Calculations on ordered Zr$_{0.25}$Ti$_{0.75}$Si [Cc] (+1.5% biaxial strain in the (001) plane, other dimensions held) with AM05 yield a density of states within about 0.4 eV of the Fermi energy of 0.428 states/eV per atom.